Compound & Symmetry & Functional & Remark & ΔH$_{mix}$ relative to SnTe (Fm$\bar{3}$m) and SnSe (Fm$\bar{3}$m) [meV/atom] \\
\hline
SeSn$_4$Te$_3$ & Pm$\bar{3}$m, #221 & DFT-PBEsol & doubtful: the cell and its end members may not have kept one structure & 22.85 \\